Calculated properties

Task: estimate the r2SCAN result for interstitial S (S_i) in Mn-Fe-Co compound MnFe6Co [R-3m].
Answer: Eb of one added S atom -1.70 eV, V(host + one S atom) − V(host) 15.2 Å^3 and ΔM_tot of the cell on adding one S atom -0.94 Bohr magnetons